A metal with a share of the trapped electrons at interstitial H (charge -1; with two electrons trapped on metals) in amorphous multicomponent oxide with In, Ga and Zn cations in a mole ratio of 2:1:3 was studied in LAK ΔSCF on r²SCAN geometries (remark: not checked against measurements; a learned potential made the glass; some sites may ionize in a larger cell; some sites aren't minima in HSE06; most sites include a lasting rearrangement of the glass; most sites are probably less stable than at charge +1), where its scatter (1σ) of the core-level In 3d binding-energy shift (over 29 sites where that is In) equals 0.32 eV.